- OH-terminated amorphous SiO2 (4.1 OH nm⁻²), band of the rock of CH3 bonded to N (mixed with the bend of OH bonded to Si; umbrella of CH3 bonded to Si; the higher in wavenumber of 2 such; 2 modes per cell) at the reacting site after the step O-H* + SiMe3(NMe2) → O-SiMe2(NMe2)* + CH4, A_cell = 1.5 nm²: r2SCAN+rVV10 (remark: one small patch, and a learned potential made the glass; noisy force constants; the product may have lower forms) share of the named motion in the band 39 %